{"compound": "1T-ZrTe2", "space_group": "P-3m1", "system": "Sn substituting for Zr, 1 in 9", "method": "r2SCAN", "remark": "doubtful: it includes the strain energy of another functional's geometry", "substitution energy [eV]": 3.2}
{"compound": "Ti₂PtNi₂ (100) surface", "space_group": "P4/mbm, #127", "system": "13.4 Å slab", "method": "HISS", "work function [eV]": 4.0}